Calculated properties

With vdW-DF2, we obtain for a (110)-oriented slab of TiRh8 (around 11 Å thick, {100} surface in the parent cubic setting) a density of states within about 0.2 eV of the Fermi energy of 1.370 states/eV per atom. With optB88-vdW, we obtain for a free-standing 2D crystal of NaH3O2 (Pbca) (2 layers thick) an ionization potential (IP) of 5.87 eV. Calculations on a Bi substitutional on Sb in rock salt CeSb (1 of 16 replaced) with PET-OMat-S (machine-learned potential) yield a substitution energy E_sub of 0.51 eV. Calculations on UB2O6 (C2/c) with r2SCAN+D4 yield a calculated VBM–CBM gap of 2.78 eV. Calculations on a neutral O interstitial in LaScGe2O7 (C2) (33-atom supercell) with MS0 yield a calculated widest DOS gap near the Fermi level EF of 3.987 eV and a calculated gap between the highest occupied and lowest unoccupied levels of 3.987 eV. With PBEsol, we obtain for Nb2Mo3WCr2N4 (I4mm) a crystal density of 9.738 g cm⁻³, a mean nearest-neighbour (NN) spacing of 2.077 Å, an a-axis lattice constant of 4.291 Å, a c-axis lattice parameter of 15.14 Å, an average Mo nearest-neighbor distance of 2.098 Å and an average W nearest-neighbor distance of 1.990 Å. Calculations on Ta2Rh3 (Fdd2) with PET-OMat-S (machine-learned potential) yield a polycrystalline shear modulus in the Voigt-Reuss-Hill approximation of 64.12 GPa, an E_VRH of 176.1 GPa, a Hill-averaged Poisson ratio of 0.373, a speed of sound (longitudinal, polycrystalline) of 4.728 km/s, a polycrystalline transverse sound velocity of 2.128 km/s and a ΘD (elastic) of 285.2 K. With MACE-MPA-0 (machine-learned potential), we obtain for CeRuAsO(100) (P4/nmm) (8.1 Å thick film) a surface energy of 1.33 J/m2.